Simulation summary

When thermal ALD of Ir on Ir(111) from Ir(CH2CHCHCH2)Cp, then O2, then H2 (doses: 10 Pa for 2 s then 100 Pa for 10 s then 100 Pa for 10 s, with 5 s purges) is calculated with a mean-field microkinetic model on r2SCAN+rVV10//rev-vdW-DF2 (worse than guessing on published processes) (remark: this model missed its lab check; the model has no sink for the precursor's carbon, so any that stays limits growth; no growth of Ir; that may be false, as this functional puts deposition too far uphill; not yet steady), the net Ir growth per cycle (100 °C) is 0.11 atoms/nm².

We ran a mean-field microkinetic model on rev-vdW-DF2 (worse than guessing on published processes) on thermally activated atomic layer deposition of IrSi on the Si termination of IrSi(011) (unit cell with b < a < c) by alternating exposure to [Ir(Me-amd)(CO)2] and then SiH3N(CH3)2 (doses: 10 Pa for 2 s then 100 Pa for 10 s, with 5 s purges, Me-amd: N,N'-dimethylacetamidinate) (remark: this model missed its lab check; growth from the precursor alone may be false; the precursor already loosens a ligand as it lands; the model has no sink for the precursor's carbon, so any that stays limits growth; unlimited, CVD-like growth from an endless supply of gas, off the film's composition, with solid C favoured) and found that its net Ir growth per cycle (300 °C) is 120 atoms/nm², its net Si growth per cycle (300 °C) is 190 atoms/nm², its net Ir growth per cycle (400 °C) is 3200 atoms/nm² and its net Si growth per cycle (400 °C) is 5300 atoms/nm².